Simulation summary

At the r²SCAN level, Fe_i diffusion in rhombohedral perovskite AlLaO3 (path: the lowest for long-range travel along one line, charge +3) (remark: rough, as the host's stress is far from linear; a rival form or path lies close; the supercell may bias an open shell's anisotropy; not checked against measurements) shows a rate of change of the diffusion barrier with equibiaxial tensile strain in the (001) plane of -222 meV/%, a lowest (signed) strain coefficient of the migration energy among orientations, under uniaxial tension along [100] of -307 meV/% and a (∂Em/∂ε)_max over orientations, uniaxial stress along [100], tension positive of 132 meV/%.
According to r²SCAN, Ru_i diffusion in zircon-type ZrSiO4 (path: the lowest for long-range travel, charge +1) (remark: a change of spin could lower the barrier; a rival form or path lies close; the supercell may bias an open shell's anisotropy; not checked against measurements) has a rate of change of the diffusion barrier with equibiaxial tensile strain in the (001) plane of -104 meV/% and a dE_m/dε (uniaxial stress ∥ [100], tensile ε > 0) of -50 meV/%.